DFT results

HSE06 with r2SCAN's spin-orbit shift run on ScOBr/Sb2Te3 bilayer finished: calculated lower sheet's gap = 0.718 eV, calculated upper sheet's gap = 4.83 eV
HSE06 with r2SCAN's spin-orbit shift run on MoTeSe/InSe bilayer finished: calculated lower sheet's gap = 2.39 eV, calculated upper sheet's gap = 1.59 eV
HSE06 with r2SCAN's spin-orbit shift run on ZnPS3/In2Se3-up bilayer finished: calculated lower sheet's gap = 1.50 eV, calculated upper sheet's gap = 3.43 eV
HSE06 with r2SCAN's spin-orbit shift run on arsenene/PbI2 bilayer finished: calculated lower sheet's gap = 2.54 eV, calculated upper sheet's gap = 2.12 eV
HSE06 with r2SCAN's spin-orbit shift run on PtSe2 on GeSe finished: calculated lower sheet's gap = 1.82 eV, calculated upper sheet's gap = 1.74 eV
HSE06 with r2SCAN's spin-orbit shift run on Mo0.75W0.25Se2/ZrSe2 bilayer finished: calculated lower sheet's gap = 1.08 eV, calculated upper sheet's gap = 1.78 eV
HSE06 with r2SCAN's spin-orbit shift run on InSe/MoS2 bilayer finished: calculated lower sheet's gap = 2.07 eV, calculated upper sheet's gap = 2.39 eV
HSE06 with r2SCAN's spin-orbit shift run on ZrSSe/WSSe bilayer finished: calculated lower sheet's gap = 1.90 eV, calculated upper sheet's gap = 1.38 eV